Calculated properties

Within HSE06, a Ge dangling bond with mixed back-bonding (two Si, one Ge) near SiO2-covered relaxed Si0.75Ge0.25(001) (0.9 Å into the Si0.75Ge0.25 from interface 1, total charge 0, reaction: Ge• + HF → Ge-F + H) (remark: one path at one site in one model; the released atom ends up bonded, not free; not checked against measurements) is found to have an activation barrier in the forward direction of 1.39 eV. Within r2SCAN+rVV10 on rev-vdW-DF2 geometries, an ordered monolayer of the aminosilane C10H17NSi (O-H* + R-SiMe2(NMe2) → O-SiMe2R* + HNMe2, R = phenyl) on hydroxylated wurtzite ZnO(0001), with 5.6 bridging OH per nm² (2.22 × 10¹⁴ molecules/cm², 2 per cell) (remark: this kind of calculation missed its lab check; the polar slab has an unscreened field; such changes were mostly too negative) is found to have a change in work function after coating, taken as the vacuum-level step with band bending neglected of 0.72 eV. Randomly placed Ag atoms on Al sites in Al2 Cu1 [No. 140] (Al-site fraction 18%, overall site fraction 11.9/100) was studied in LDA on PBEsol geometries, where its N(E_F) equals 0.34 states/(eV atom). Within r²SCAN, tin diffusion via vacancies in Ru1 Si1 [No. 221] (initial configuration Sn on Ru site plus V(Ru), ground-state pair has Sn shifted to the Si site) (remark: not checked against measurements; may not be converged with the cell's size; the host rearranges differently round the pair and the lone vacancy) is found to have a vacancy–solute binding energy, positive for attraction of 0.65 eV. Within HSE06, a nearest-neighbor Nb_{Hf}–H_{i} pair in monoclinic HfO2 [No. 14] (total spin moment of 0 μB in the +2 charge state and 1 μB in the +1 charge state, with a metastable structure in the +1 charge state) (remark: the pair isn't bound at some charges) is found to have a double donor level (+/2+) above E_v of 3.58 eV and a double donor level (+/2+) below E_c of 2.14 eV. The reaction O-VO(OiPr)2* + H2O → O-VO(OH)(OiPr)* + iPrOH (co-reactant's ligand exchange; following O-H* + VO(OiPr)3 → O-VO(OiPr)2* + iPrOH; the grafted V is bonded to one O of the surface) on α-cristobalite SiO2(101) with 4.9 single silanols per nm² (1.63 nm² cell) was studied in HSE06-D3(BJ)//r2SCAN+rVV10 (remark: r2SCAN+rVV10 missed its lab check on barriers; the reference surface relaxed to a lower form), where its forward reaction barrier from the adsorbed state equals 0.83 eV, its transition-state energy relative to the separated reactants equals 0.14 eV, its reverse activation energy from the adsorbed products equals 0.64 eV and its overall reaction barrier, maximum energy rise from any state to a subsequent state, including product desorption equals 1.02 eV. A nearest-neighbor P_{In}–V_{In} pair in ZB InP (charge 0, spin 1/2, about Cs symmetry, nucleus: In with 4 P at 2.51 to 2.73 Å, 6.27 Å from the atom with the most spin, mean of 2 alike) was studied in HSE06 (remark: a lower, rearranged state exists; the isotropic part lacks core polarization), where its A_iso(¹¹⁵In) equals 51.0 MHz and its axial component of the ¹¹⁵In hyperfine tensor, (A∥ − a_iso)/2 equals 3.50 MHz. Within r2SCAN+rVV10, the ligand transfer F* + SiCl2(CH3)2 → Cl* + SiFCl(CH3)2, which hands Cl to a top Pb atom (originally bonded to 7 F) on (111) crystal plane of beta-phase PbF2, as a surface (cell area 1.35 nm²) is found to have a zero-point vibrational energy correction to the reaction barrier from the path's starting geometry of 0.01 eV, a zero-point vibrational energy correction to the TS energy, with separated reactants as the zero of energy of 0.03 eV and a ΔZPE of adsorption before reaction of 0.05 eV. Within LAK on r2SCAN geometries, a Zn atom (neighbours O at 1.83, 1.96 and 2.04 Å; nearest metal Ga at 2.67 Å; 1.85 Å from the defect) at an O vacancy (charge +1; the missing O was bonded to 2 In, 1 Ga and 1 Zn; nearest metals Zn at 1.9 Å, Ga at 2.0 Å, In at 2.5 Å, In at 2.7 Å and Ga at 3.2 Å) in a-InGaZnO (In:Ga:Zn = 4:1:1) (remark: a learned potential made the glass; the structure isn't a minimum in HSE06; this form is never the stable one in HSE06) is found to have a spin-up minus spin-down s-electron count in the atomic PAW sphere of 0.024 electrons, a l = 1 projected spin population in the atom's PAW augmentation sphere of 0.048 electrons and a d spin density integrated over the atom's PAW sphere of 0.022 electrons. Within HSE06 on r2SCAN geometries, a Zn atom (bonded to 4 O at 1.92 to 1.98 Å) in amorphous oxide of In and Zn in the atomic ratio 1:2 (non-defective cell, melt-quench realization 3) (remark: such values missed their lab check; a learned potential made the glass) is found to have a ⁶⁷Zn NQCC (C_Q) of 18.0 MHz. the aqueous cleavage of the Si-H bond of SiH-H on an edge of a ten-atom cage cut from silicon and capped with H, as on a (100) face (a cluster model of silicon) by acid hydrolysis with H3O⁺ (3 further explicit waters, etchant at 1 mol/L, direct path with no adduct) was studied in LC-ωPBE-D3(BJ)/SMD//B3LYP-D4 (remark: this method missed its lab check; the change with temperature is unreliable; probably too high, as the hydronium must stay beside the bond), where its lg(k/s⁻¹) per bond from Eyring theory at 80 °C and c(etchant) = 1 mol/L equals -8.2 and its lg(k/s⁻¹) per bond from Eyring theory at 160 °C and c(etchant) = 1 mol/L equals -6.1. C2H4 adsorbed on Ir(211) precovered with 4.4 CO per nm² (1.82 nm² cell) was studied in rev-vdW-DF2, where its q_ads (Bader) equals -0.05 e, its work function change upon adsorption, ΔΦ equals -0.37 eV and its highest adsorbate normal-mode frequency (harmonic approximation) equals 3029 1/cm. a rutile TiO2 supercell (16 formula units) with 1 Zn and 2 Ta substituting for Ti atoms (most stable of the configurations tested, unstressed, monoclinic Cm, axes as in ideal rutile with a ≤ b) was studied in r2SCAN+rVV10 (remark: this method missed its lab check; the rutile cell can't hold a distortion that may lower it; functionals disagree on how polar it is; the cell is polar, so this may be a frozen ferroelectric's response; undoped rutile TiO2 comes out much too soft), where its frequency of the soft mode polarized along a equals 52 1/cm, its soft-mode frequency along the b axis equals 52 1/cm, its wavenumber of the soft transverse optical phonon polarised along c equals 54 1/cm, its Δε_soft/ε_ion along a equals 0.15, its Δε_soft/ε_ion along b equals 0.15 and its c-axis soft-mode contribution normalized to the c-axis ionic dielectric constant equals 0.50. Within ωB97M-V/SMD//B3LYP-D4, the second transition state in the aqueous cleavage of the Si-H bond of SiH2(SiH3)-H (a cluster model of silicon) by water (helped by NH3) (3 further explicit waters, etchant at 1 mol/L, associative path; at this point: Si-N forms, Si-H breaks and H transfer) is found to have a Si–H(leaving group) Wiberg bond index of 0.28, a q_IAO(central Si) of 0.74 e, an intrinsic atomic orbital (IAO) charge of the departing hydrogen of -0.28 e and a Wiberg bond index of the forming Si–N bond of 0.03. Within r2SCAN+rVV10//rev-vdW-DF2, the reaction Ni(iPr-amd)2* → Ni(CH3CH(CH2)NC(CH3)NCH(CH3)CH3)(iPr-amd)* + H* on Al/Ni-terminated NiAl(110) precovered with 8.5 H per nm² (1.64 nm² cell, iPr-amd: N,N'-diisopropylacetamidinate) (remark: the same calculation in rev-vdW-DF2 missed its lab check on clean surfaces' barriers; the barrier may be too low, as DFT didn't follow the whole path) is found to have an E_a from the adsorbed reactant of 1.11 eV. Within PBEsol (partly with r2SCAN force constants) + T-matrix and Boltzmann transport, interstitial Ru in diamond cubic Si [Fd-3m] (neutral, 2 unpaired electrons, 1e20 defects/cm³) (remark: the same calculation in r2SCAN missed its lab check; leaves out scattering by the defect's spin or reorientation; from a small supercell, whose images affect the defect strongly) is found to have an average phonon-defect scattering rate at 1 THz due to force-constant changes only of 0.031 ns⁻¹, an average phonon-defect scattering rate at 1.5 THz due to force-constant changes only of 0.16 ns⁻¹, an average phonon-defect scattering rate at 2 THz due to force-constant changes only of 0.54 ns⁻¹, an average phonon-defect scattering rate at 3 THz due to force-constant changes only of 20 ns⁻¹, an average phonon-defect scattering rate at 4 THz due to force-constant changes only of 73 ns⁻¹ and an average phonon-defect scattering rate at 6 THz due to force-constant changes only of 81 ns⁻¹. Within PBE0-D3(BJ)//ωB97X-D3(BJ), the gas-phase protolysis Pt(CH3)2(cod) + (CH3)3CNH2 → Pt((CH3)3CNH)(CH3)(cod) + CH4 (cod: 1,5-cyclooctadiene) (remark: the same calculation in ωB97M-V missed its lab check on activation energies) is found to have an activation enthalpy at 298 K relative to the separated reactants on the singlet surface of 149.6 kJ/mol. Adsorbed atomic F on the (100) surface of N1 Ti1 [No. 225] (F adsorbed at the step and coordinated to 1 Ti in the edge row, on unreconstructed stepped (501) with 10.5 Å terraces and steps parallel to [010], one F every 8.4 Å along the step) was studied in GGA-PBEsol, where its height relative to the unrelaxed step edge equals 1.62 Å, its Δx from the unrelaxed step edge (+x towards the lower terrace) equals 0.79 Å and its shortest fluorine-titanium distance equals 1.82 Å. a freestanding HfO2 membrane with (101) faces and 6 cation layers, derived from the tetragonal P42/nmc polymorph (indices based on a 3.6 × 3.6 × 5.2 Å cell, 2 H2O uptake on each face, 2 La on the Hf sublattice with 1 O vacancy per 45 Å² cell, dopants in the innermost layers) was studied in r2SCAN+rVV10 (remark: not checked against measurements; the doped film is only metastable), where its mean La ECoN equals 7.7, its average length of the bonds formed by lanthanum equals 2.436 Å, its mean La Bader charge equals 2.16 e, its shortest La–La distance equals 3.81 Å, its minimum distance between La and the oxygen vacancy equals 4.05 Å and its average bond vector change in regions remote from the dopants equals 0.12 Å. Within PBEsol ΔSCF on r2SCAN geometries, Si on Y's site next to a vacancy of Y in cubic Y2O3 [Ia-3] (charge -2, on the Y site with 6 O at 2.25 to 2.33 Å, atom: Si with 4 O at 1.64 to 1.69 Å, part of the defect) (remark: such values missed their lab check; the frozen core may make Si's shifts 10 to 20% too large) is found to have a Si 2p XPS chemical shift vs. Si on the Y site (q = +1) of -0.81 eV. Vanadium on the aluminum site in α-Al2O3 (spin state with total moment 1 μB for defect charge +1 and 2 μB for defect charge 0) was studied in DD-r2SCAN + one-dimensional multiphonon theory with HSE06 coupling (remark: from an extrapolated curve; depends on where the coupling is taken; such values missed their lab check badly, and real capture can be far faster), where its direct MPE hole capture cross section at room temperature (initial charge 0) equals 4.7e-21 cm². Within rev-vdW-DF2 on r2SCAN+rVV10 geometries, the reaction Si-O + NH3 → Si-NH2 + H-O of one molecule with one Si-O bond in Hf2Si2O5N2 in the amorphous state (one 1.61 Å Si–O bond chosen for a low transition state, attacked Si bonded to 3 O and 1 N, leaving O bonded to 1 Si and 1 Hf at 166° to the bond) (remark: barely checked against measurements; a learned potential made the glass; other bonds change too; probably about 0.2 eV too low, to judge by coupled cluster on molecules; the search is unsure in glasses with a metal; the highest of 2 saddles; includes the molecule's move from another atom, where it may react more easily; the attacked bond doesn't fully break; a higher saddle may lie on the way) is found to have a reaction barrier measured from the molecule's most stable state beside the bond of 1.10 eV. Within r²SCAN, an In atom (neighbours O at 2.12, 2.13, 2.17, 2.19 and 2.22 Å; H at 2.05 Å; nearest metal In at 2.97 Å; 2.05 Å from the defect) at an O vacancy holding one H (charge 0; as H on metal; the missing O was bonded to 2 In and 2 Ga; nearest metals Ga at 1.8 Å, In at 2.0 Å, In at 2.3 Å, Ga at 2.5 Å and Ga at 3.7 Å) in amorphous oxide of In and Ga in the atomic ratio 1:2 (remark: a learned potential made the glass; it may ionize in a larger cell; this form is never the stable one in HSE06) is found to have a spin-up minus spin-down s-electron count in the atomic PAW sphere of 0.004 electrons, a l = 1 projected spin population in the atom's PAW augmentation sphere of 0.004 electrons and a d spin density integrated over the atom's PAW sphere of 0.002 electrons. The reaction Hf* + 4 F* + 3 H2(g) → Hf vacancy + HfH3F(g) + 3 HF(g) at a top Hf atom (originally bonded to 6 F) on HfOF2 (amorphous) (cell area 1.39 nm²) was studied in r2SCAN+rVV10 (remark: this method missed its lab check on which materials etch; one site of one small amorphous model), where its overall reaction energy per atom removed equals 9.95 eV. Within GGA-PBEsol, substitutional Co at the Al site of the Σ5 (210)[001] symmetric tilt grain boundary in CsCl-type RuAl (Γ = 1/1.19 atoms/nm²) (remark: not checked against measurements) is found to have an energy change on moving the solute from a substitutional site in bulk RuAl to the most stable segregation site of -0.30 eV. A W atom (in F4W; bonded to 4 F, and to 2 O of the surface) of the adsorbed product of the step WF5* → WF4* + F* (earlier: WF6 dissociates at its bond to F) on bare monoclinic-phase ZrO2 (-111) substrate (at a coverage of 0.75/nm²) was studied in r2SCAN+rVV10 (remark: the product may have lower forms), where its shortest W–F bond length equals 1.84 Å, its length of the longest tungsten–fluorine bond equals 2.18 Å, its min. W-O bond length (to surface) equals 1.68 Å, its length of the longest bond from tungsten to surface oxygen equals 1.90 Å and its height above the topmost non-hydrogen atom of the adsorbate-free surface equals 1.7 Å. C_O with added H near the a-Al2O3/a-InGaZnO4 interface (6.3 Å deep in a-InGaZnO4, measured from interface 2) was studied in HSE06 (remark: one site in one model; a metastable level; the glass itself may hold the carrier; the passivant doesn't stay bonded at the defect; includes a wider rearrangement of the stack; this method missed its lab check), where its E_t − E_v (+4/+3), a-InGaZnO4 equals 1.82 eV. Within harmonic transition-state theory on rev-vdW-DF2, CH3Br* → CH3* + Br* on the Sc/Si-terminated ScSi(010) surface (lattice constants c < a < b) (remark: this method missed its lab check on barriers) is found to have a log10 of the reverse rate constant in s⁻¹ at 300 °C, per site at unit coverages of -9.9 and a log₁₀ of the surface reaction probability per collision from the gas phase at 300 °C of 0.0. Within HSE06, a nearest-neighbor La_{Zr}–V_{O} pair in zircon-type ZrSiO4 (charge 0, spin 1/2, about Cs symmetry, nucleus: Zr with 7 O at 2.06 to 2.26 Å, 3.17 Å from the atom with the most spin) (remark: this charge is never the stable one; the isotropic part is numerically unsure by about 3 MHz; the isotropic part lacks core polarization) is found to have a ⁹¹Zr Fermi contact term A_iso of 4.19 MHz. a lone Zr ad-atom directly on GaN(10-10), with no layer in between was studied in r2SCAN+rVV10 (remark: this method missed its lab check on metal adatoms; one such structure, met by chance), where its adsorption energy relative to the gas-phase atom after incorporation into or restructuring of the surface equals -7.209 eV. Within binary-encounter-Bethe (BEB) theory on G0W0 levels//ωB97X-D3(BJ), gaseous MgF2 (name: magnesium difluoride) (remark: not checked against measurements) is found to have a total electron-impact ionization cross section at 200 eV of 4.22 Å², a total electron-impact ionization cross section at 500 eV of 2.72 Å² and a total electron-impact ionization cross section at 1000 eV of 1.71 Å². Within harmonic transition-state theory on r2SCAN+rVV10//rev-vdW-DF2, the decomposition of surface-bound MoO2I2 to surface-bound MoO2I and I on Mo(321) with 12.6 coadsorbed NH per nm² (A = 1.11 nm²) (remark: the same calculation in rev-vdW-DF2 missed its lab check on clean surfaces' barriers; may be too fast, as any rise to the separated fragments isn't counted) is found to have a log10(s_r) at 300 °C, with s_r the reactive sticking coefficient without blocking by the layer of 0.0.